Simulation summary

Calculations on a vacuum-separated ZrO₂ (011) slab containing 3 cation planes and constructed from the non-centrosymmetric orthorhombic structure (space group Pca2_1) (polar axis c, bare, faces named by its polarization as cut) with r2SCAN+rVV10 (remark: not checked against measurements; the film left that phase as it relaxed, and what it became depends on the search) yield a cation layer 1–2 spacing (numbering from the +P face) of 1.771 angstrom and a cation layer 2–3 spacing (numbering from the +P face) of 1.583 angstrom. Calculations on a free-standing (100) slab of antipolar orthorhombic (Pbca) HfO₂ with 6 cation layers (indexed on a 10.0 × 5.2 × 5.0 Å cell, with 1 × (O replaced by 2 F) on each face per 26 Å² cell) with r2SCAN+rVV10 (remark: not checked against measurements) yield a separation of cation layers 1 and 2 (layer 1 outermost, mean of the two faces) of 2.314 angstrom, a separation of cation layers 2 and 3 (layer 1 outermost, mean of the two faces) of 2.691 angstrom and a separation of cation layers 3 and 4 (layer 1 outermost, mean of the two faces) of 2.300 angstrom.